First-principles data

Formula & Space group & Theory & Remark & E$_{form}$ [eV/atom] \\
\hline
orthorhombic Ba$_2$Si$_3$Ge & Imm2 & DFT-PBE & doubtful: it includes the strain energy of another functional's geometry & -0.33 \\